Computed values

Q: What does DD-PBE0 on HSE06 geometries give for S_N–V_N in wurtzite AlN (charge +1, spin 1/2, about C1 symmetry, nucleus: Al with 3 N at 1.88 to 1.90 Å, 2.67 Å from the atom with the most spin)?
A: The aluminum-27 nuclear quadrupole coupling eQV_zz/h is 9.57 MHz and the spin density integrated over the atom's Voronoi cell is 0.138 electrons.